formula; case; functional; remark; result
Cl_O defect in a-Ga-Zn-O (Ga/Zn = 2/1); on a threefold O site with Ga neighbors at 1.84, 1.86 and 1.87 Å in the pristine host, Fermi energy at the conduction band edge, with respect to ½Cl₂ and ½O₂; HSE06 (relaxed in HSE06); "a learned potential made the glass; not checked against measurements; one site in one model"; defect formation energy, q = +1 3.73 eV
surface-bound Ti(CH₃) on silicon-terminated C54-TiSi₂(111); -; r2SCAN+rVV10//rev-vdW-DF2; the same calculation in rev-vdW-DF2 missed its lab check; E_form (ref. Ti(s), CH₄(g), H₂(g)) -0.17 eV
surface-bound Al(CH₃)₂Cl₂ on aluminum-terminated θ-CuAl₂(001); -; optB88-vdW//rev-vdW-DF2; "the same calculation in rev-vdW-DF2 missed its lab check; some starts fell apart, so it may be short-lived"; formation energy (reference phases: Al(s), CH₄(g), HCl(g), H₂(g)) -3.19 eV
V_O defect in the interface region of a-HfO₂ on a-InGaZnO₄; at a depth of 0.7 Å in amorphous HfO₂ from interface 2, with 2 Hf and 1 Zn nearest neighbors, E_F = E_VBM of a-InGaZnO₄, relative to molecular O₂; r2SCAN; "one site in one model; a lower structure may be missing; not checked against measurements"; formation energy (q = +2) -0.44 eV
Cl_O in amorphous In-Ga-Zn-O (In:Ga:Zn = 1:1:2); E_F = E_CBM, chemical potentials from ½Cl₂ and ½O₂, O site with bonds of 1.90 Å to Ga, 2.08 and 2.25 Å to Zn and 2.09 Å to In before substitution; HISS; "a learned potential made the glass; not checked against measurements; one site in one model"; defect formation energy, q = +1 2.22 eV
interstitial O in amorphous InGaZnO₄ (cooling rate of 270 × 10¹² K/s); at a site where it rests at charge 0 as a peroxide ion, with O bonded to Zn at 2.02 Å, Ga at 2.06 Å, and O bonded to Ga at 1.98 Å, Zn at 2.03 Å, Fermi level at the conduction band minimum, against ½O2; DD-PBE0; "a learned potential made the glass; not checked against measurements, and a related check on crystals missed; a single hole may be bound too weakly; one site in one model; includes a lasting rearrangement of the glass"; defect formation energy, q = -1 -0.97 eV
CCCC adsorbed on Ni-terminated δ-Ni2Si(100) (axes b < a < c); -; rev-vdW-DF2; this method missed its lab check; formation energy with CH₄(g) and H₂(g) as reference states 7.93 eV
Mo(110) with adsorbed cyclo-C(CH₂CH₃)CH₂CH₂CH₂CH₂CH₂; -; rev-vdW-DF2; this method missed its lab check; formation energy with CH₄(g) and H₂(g) as reference states 4.80 eV
Cl_O in amorphous In-Ga-Zn-O (In:Ga:Zn = 3:1:1); parent site O, CN = 4: Zn 2.07 Å, In 2.12 Å, In 2.16 Å, In 2.22 Å, Fermi level: CBM, references: ½Cl₂, ½O₂; HSE06 (relaxed in HSE06); "a learned potential made the glass; not checked against measurements; one site in one model"; defect formation energy, q = +1 2.16 eV
Ru(tmm) adsorbed on Ru(10-11); tmm: trimethylenemethane; rev-vdW-DF2; this method missed its lab check; E_form (ref. Ru(s), CH₄(g), H₂(g)) 2.92 eV
interstitial O in amorphous In-Ga oxide (In:Ga = 1:2); mean over sites, Fermi level at the conduction band minimum, against ½O2; HSE06; "a learned potential made the glass; not checked against measurements, and a related check on crystals missed"; "defect formation energy, q = 0 1.04 eV; defect formation energy, q = -2 -1.38 eV"
CHCHCCHCHC(ads) on W(110); -; rev-vdW-DF2; this method missed its lab check; formation energy with CH₄(g) and H₂(g) as reference states 3.71 eV
MoCl on the Mo/Si-terminated (110) surface of tetragonal MoSi₂; -; optB88-vdW//rev-vdW-DF2; the same calculation in rev-vdW-DF2 missed its lab check; E_form (ref. Mo(s), HCl(g), H₂(g)) -0.40 eV
Mo(NH)Br on Mo/N-terminated β-Mo₂N(001); -; RPBE//rev-vdW-DF2; the same calculation in rev-vdW-DF2 missed its lab check; formation energy (reference phases: Mo(s), HBr(g), NH₃(g), H₂(g)) -0.91 eV
Al/Rh-terminated RhAl(110) with adsorbed Rh(CH₃)Cl₂; -; rev-vdW-DF2; this method missed its lab check; formation energy (reference phases: Rh(s), CH₄(g), HCl(g), H₂(g)) -0.82 eV
N on O's site in amorphous In-Ga oxide (In:Ga = 1:5); at an O site originally bonded to Ga at 1.83 Å, Ga at 1.85 Å, In at 2.13 Å, Fermi level at the conduction band minimum, against ½N2 and ½O2; DD-PBE0; "a learned potential made the glass; not checked against measurements, and a related check on crystals missed; one site in one model"; "defect formation energy, q = +1 6.96 eV; defect formation energy, q = -1 3.09 eV"
O vacancy near the interface of HfO₂/SiO₂ on Si(110); 1.5 Å into the amorphous HfO2 from interface 2, the first interface of SiO2 with HfO2, at a site bonded to 3 Hf, Fermi level at the VBM of Si, against O2 molecules; HSE06; "one site in one model; a lower structure may be missing; not checked against measurements"; formation energy (q = +2) 4.89 eV
CH(ads) on Ir(211); -; r2SCAN+rVV10//rev-vdW-DF2; the same calculation in rev-vdW-DF2 missed its lab check; formation energy with CH₄(g) and H₂(g) as reference states 0.45 eV
V_O defect in the interface region of a-Al₂O₃ on a-InGa₃Zn₂O₈; mixed Ga/In/Zn coordination (1/2/1), 6.3 Å inside a-InGa₃Zn₂O₈ from interface 1, E_F at the top of the a-InGa₃Zn₂O₈ valence band, μ set by molecular O₂; HSE06; "one site in one model; a lower structure may be missing; not checked against measurements"; formation energy (q = +2) -2.97 eV
Ir(Me-amd)(CO) adsorbed on Si-terminated IrSi(011) (axes b < a < c); Me-amd: N,N'-dimethylacetamidinate; rev-vdW-DF2; this method missed its lab check; formation energy w.r.t. Ir(s) + CH₄(g) + NH₃(g) + H₂O(g) + H₂(g) 3.97 eV
Hf/N-terminated HfN(100) with adsorbed Hf(HCl)NCl₂; -; RPBE//rev-vdW-DF2; the same calculation in rev-vdW-DF2 missed its lab check; formation energy (reference phases: Hf(s), HCl(g), NH₃(g), H₂(g)) -4.25 eV
Ta(CH₃CH(CH₂)CH₃)Cl₄(ads) on Al₃Ta(110) (Al termination); -; RPBE//rev-vdW-DF2; the same calculation in rev-vdW-DF2 missed its lab check; formation energy (reference phases: Ta(s), CH₄(g), HCl(g), H₂(g)) -0.17 eV
atomic B adsorbed on Si-terminated NiSi2(111); -; RPBE//rev-vdW-DF2; the same calculation in rev-vdW-DF2 missed its lab check; formation energy with BH₃(g) and H₂(g) as reference states 0.64 eV
an O vacancy near the interface of amorphous HfO2 on amorphous InGaZn4O7; 1.8 Å into the amorphous InGaZn4O7 from interface 1, at a site bonded to 1 Ga + 1 In + 2 Zn, Fermi level at the VBM of amorphous InGaZn4O7, against O2 molecules; HISS; "one site in one model; not converged with the cell's size; not checked against measurements"; formation energy (q = 0) 3.80 eV
N(CH3)2 adsorbed on Al/Co-terminated CoAl(110); -; r2SCAN+rVV10//rev-vdW-DF2; "the same calculation in rev-vdW-DF2 missed its lab check; the slab's lower magnetic state isn't used"; formation energy taking CH₄(g), NH₃(g) and H₂(g) as reference states 1.28 eV
V_O defect in amorphous In-Ga-Zn oxide, In/Ga/Zn = 3/2/1; averaged over sites, Fermi level at E_C, chemical potential from ½O₂; HSE06 (relaxed in HSE06); "a learned potential made the glass; not checked against measurements"; defect formation energy, q = +2 3.09 eV
an interstitial O2 molecule in amorphous In-Ga-Zn oxide (In:Ga:Zn = 2:1:3); at a site beside a void where it rests at charge 0 as a triplet O2 molecule, with O bonded to Zn at 2.29 Å, and O bonded to In at 2.55 Å, Fermi level at the conduction band minimum, against O2 gas; DD-PBE0; "a learned potential made the glass; not checked against measurements, and a related check on crystals missed; without dispersion; one site in one model"; "defect formation energy, q = 0 2.56 eV; defect formation energy, q = -1 1.10 eV"
F at an interstitial site in amorphous In-Ga-Zn oxide (In:Ga:Zn = 1:2:1 at. ratio); at a site where it rests at charge -1 as a fluoride ion, with F bonded to Ga at 2.18 Å, In at 2.19 Å, Zn at 2.49 Å, Fermi level at the conduction band minimum, against ½F2; HSE06; "a learned potential made the glass; not checked against measurements; one site in one model"; defect formation energy, q = -1 -3.03 eV
interstitial H near the a-HfO₂/a-InGa₃Zn₂O₈ interface; host a-HfO₂, depth from interface 2: 3.4 Å, bonded neighbors: 1 O at q = +1, 2 Hf at q = -1, Fermi level: VBM of a-InGa₃Zn₂O₈, reservoir: H₂ molecules; r2SCAN; "one site in one model; not checked against measurements"; "formation energy (q = +1) -1.92 eV; formation energy (q = 0) 2.27 eV; formation energy (q = -1) 3.47 eV"
Co/Si-terminated CoSi(100) with adsorbed CH₂CNHCH₂; -; RPBE//rev-vdW-DF2; the same calculation in rev-vdW-DF2 missed its lab check; formation energy taking CH₄(g), NH₃(g) and H₂(g) as reference states 4.43 eV
V_O defect in the interface region of a-ZrO₂ on a-Al₂O₃; 5.6 Å inside amorphous ZrO₂ from interface 2, site with 3 bonds to Zr, E_F set at E_V of amorphous ZrO₂, exchange with O₂ molecules; HISS; "one site in one model; a nearby site is lower; a lower state of another sort isn't counted; the defect moves or rebonds away from this site; includes a wider rearrangement of the stack; not converged with the cell's size; a lower structure may be missing; not checked against measurements"; formation energy (q = +2) -1.47 eV
single Rh adatom on the fcc Rh (111) surface; bulk-truncated surface, enlarged supercell with 150 sites; PBEsol; not checked against measurements; E^f with respect to bulk 1.65 eV